- Ba2SnTiO6 (Fm-3m), In substituting for Sn, 1 in 4: r2SCAN substitution energy 2.0 eV